DFT results

Calculations on ScGaSb$_2$ (scandium gallium antimonide) (space group P3m1) with DFT-LDA (remark: doubtful) yield a harmonic average of the effective mass of holes over crystal directions of 0.235 m0. With PBE+U, we obtain for TaNb$_2$VO$_{10}$ (tantalum niobium vanadium oxide) (space group Pm) (at 8 gigapascals) an atomic volume of 13.2 A^3/atom. With PET-OMAD-S (machine-learned potential), we obtain for Sc$_2$GaN$_3$ (scandium gallium nitride) (space group I4/mmm) an E$_{form}$ of -1.41 eV per atom. Calculations on actinium dihydride (space group Fm-3m) (-1.5% strain applied along the [111] axis) with r2SCAN+rVV10 yield a density of states N(E) averaged over approximately E$_F$ ± 0.2 eV of 0.284 states/eV per atom, an avg. Fermi velocity v$_F$ of 6.024 10⁵ m/s, a strain energy of 1.456 meV/atom and an applied uniaxial stress (σ > 0 for tension) of -1.780 GPa.